[ωB97M-V//ωB97X-D3(BJ)] gas-phase dissociation tBu-dad⁻ → (CH3)3CNCHCHNC(CH2)(CH3)2 + H⁻, parent molecule: 1,4-di-tert-butyl-1,4-diazabutadiene (remark: not checked against measurements): 0 K dissociation energy = 3.75 eV